{"compound": "vacuum-separated Hf0.5Zr0.5O2 (011) slab containing 8 cation planes and constructed from the non-centrosymmetric orthorhombic structure (space group Pca2_1)", "system": "polar axis c, Hf and Zr in alternate planes, with 1 × (O replaced by N on the positive face and O replaced by F on the negative face) per 37 Å² cell", "method": "r²SCAN+rVV10", "remark": "not checked against measurements", "mean Bader charge of the cations in cation layer 7 from the face the polarization points toward [e]": 2.69, "mean Bader charge of the cations in cation layer 8 from the face the polarization points toward [e]": 2.62}
{"compound": "vacuum-separated HfO2 (011) slab containing 8 cation planes and constructed from the non-centrosymmetric orthorhombic structure (space group Pca2_1)", "system": "polar along c, added F⁻/H⁺ ion pairs at 1 per 37 Å² cell, anion on the positive face and cation on the negative", "method": "r²SCAN+rVV10", "remark": "not checked against measurements", "mean Bader charge of the cations in cation layer 7 from the face the polarization points toward [e]": 2.67, "mean Bader charge of the cations in cation layer 8 from the face the polarization points toward [e]": 2.61}